Ga2Y2I5Cl3 in P1 by rVV10 -> density 3.962 g/cm³, mean distance to the nearest neighbour 2.883 Å, lattice constant a 7.879 Å, lattice constant b 8.119 Å, lattice constant c 8.454 Å, mean distance from I to its 3 nearest neighbours 3.155 Å
TlAlAu2Ti2 in P-4m2 by HSE -> density 10.09 g/cm³, mean distance to the nearest neighbour 2.658 Å, mean distance from Al to its 4 nearest neighbours 2.606 Å, mean distance from Tl to its 4 nearest neighbours 2.760 Å
AgZn2MgCu14Ca6 in R3m by r²SCAN -> density 5.763 g/cm³, mean distance to the nearest neighbour 2.665 Å, lattice constant a 5.241 Å, lattice constant c 50.63 Å, mean distance from Mg to its 12 nearest neighbours 2.854 Å, mean distance from Ag to its 12 nearest neighbours 2.851 Å
In3ZnCo8Mn4 in Pm-3m by GGA-PBEsol -> density 9.286 g/cm³, mean distance to the nearest neighbour 2.469 Å, lattice constant a 5.818 Å, mean distance from Zn to its 8 nearest neighbours 2.418 Å, mean distance from In to its 8 nearest neighbours 2.554 Å
Ti2HfTe3 in P-62c by r²SCAN -> density 8.217 g/cm³, mean distance to the nearest neighbour 2.821 Å, lattice constant a 6.433 Å, lattice constant c 7.409 Å, mean distance from Ti to its 6 nearest neighbours 2.828 Å, mean distance from Hf to its 6 nearest neighbours 2.846 Å
TiWMo2Se4Te4 in Cm by r2SCAN+D3(BJ) -> density 7.443 g/cm³, mean distance to the nearest neighbour 2.593 Å, lattice constant a 27.59 Å, lattice constant b 3.453 Å, lattice constant c 5.995 Å, β of the conventional cell 102.5 °
BiScPbSrO6 in R3 by GGA-PBEsol -> density 7.669 g/cm³, mean distance to the nearest neighbour 2.173 Å, lattice constant a 5.838 Å, lattice constant c 14.19 Å, mean distance from Sr to its 3 nearest neighbours 2.517 Å, mean distance from Pb to its 3 nearest neighbours 2.556 Å
AgCuK4Cs6Sb4 in P2/m by HSE -> density 4.007 g/cm³, mean distance to the nearest neighbour 3.311 Å, lattice constant a 10.41 Å, lattice constant b 6.289 Å, lattice constant c 10.89 Å, β of the conventional cell 110.5 °